antiperovskite TlTi3C | DFT-PBEsol | mass per unit volume 8.02 g/cm^3 | Fermi-level density of states 0.83 per eV per atom
NiP2S6 (space group P2) | r²SCAN+rVV10 | mass per unit volume 2.65 g/cm^3 | ΔE vs. competing phases 93 meV per atom | cohesive energy Ec 3.61 eV/atom
bismuth zinc telluride (BiZnTe) (space group R-3m) | r²SCAN+D4 | mass per unit volume 6.96 g/cm^3 | ΔE vs. competing phases 100 meV per atom | Fermi-level density of states 0.03 per eV per atom
NiBi6Br (space group Cm) | r²SCAN+rVV10 | mass per unit volume 9.18 g/cm^3 | ΔE vs. competing phases 38 meV per atom | cohesive energy Ec 2.81 eV/atom | Fermi-level density of states 0.29 per eV per atom
potassium bismuth cobalt oxide (KBiCo2O6) (space group P312) | r²SCAN+rVV10 | mass per unit volume 5.23 g/cm^3 | ΔE vs. competing phases 60 meV per atom | cohesive energy Ec 4.41 eV/atom
nickel aluminum silicide (NiAlSi) (space group Pnma) | DFT-r2SCAN | mass per unit volume 4.74 g/cm^3 | ΔE vs. competing phases 202 meV per atom | cohesive energy Ec 4.63 eV/atom | Fermi-level density of states 0.34 per eV per atom
Ca-Al compound CaAl4 (space group I4/mmm) | DFT-r2SCAN | mass per unit volume 2.34 g/cm^3 | ΔE vs. competing phases 1 meV per atom | cohesive energy Ec 3.51 eV/atom | Fermi-level density of states 0.28 per eV per atom [expt.: CaAl4 (phase not stated): density 2.33 g/cm³ (X-ray density)]
protactinium vanadium boride (PaVB2) (space group Pnma) | DFT-r2SCAN | mass per unit volume 10.05 g/cm^3 | ΔE vs. competing phases 232 meV per atom | cohesive energy Ec 6.34 eV/atom | Fermi-level density of states 0.66 per eV per atom
LiSmC2O6 (space group R-3) | DFT-r2SCAN | mass per unit volume 4.21 g/cm^3 | ΔE vs. competing phases 57 meV per atom
yttrium iridium iodide (Y2IrI2) (space group P6_3/mmc) | r²SCAN+rVV10 | mass per unit volume 6.67 g/cm^3 | ΔE vs. competing phases 160 meV per atom | cohesive energy Ec 4.96 eV/atom | Fermi-level density of states 0.55 per eV per atom
BaCN2 (space group R3c) | r²SCAN+rVV10 | mass per unit volume 3.80 g/cm^3 | cohesive energy Ec 5.80 eV/atom [expt.: BaCN2 (orthorhombic, Pn21a or Pnma): density 3.11 g/cm³ (single crystal, X-ray density, X-ray diffraction)]
TlRhTe2 (space group P-3m1) | r²SCAN+rVV10 | mass per unit volume 8.69 g/cm^3 | ΔE vs. competing phases 2 meV per atom | cohesive energy Ec 3.70 eV/atom | Fermi-level density of states 0.28 per eV per atom
barium palladium telluride (BaPdTe2) (space group Cmcm) | optB86b-vdW | mass per unit volume 6.23 g/cm^3 | Fermi-level density of states 0.085 per eV per atom
NOF (space group Pmn2_1) | rev-vdW-DF2 | mass per unit volume 1.85 g/cm^3 | ΔE vs. competing phases -34 meV per atom [expt.: NOF (solid): density 1.719 g/cm³]
barium silver phosphide (BaAgP) (space group P6_3/mmc) | r²SCAN+rVV10 | mass per unit volume 5.95 g/cm^3 | ΔE vs. competing phases -62 meV per atom | cohesive energy Ec 3.87 eV/atom
BiI2O6Cl (space group P3) | DFT-r2SCAN | mass per unit volume 4.70 g/cm^3 | ΔE vs. competing phases 63 meV per atom | cohesive energy Ec 2.86 eV/atom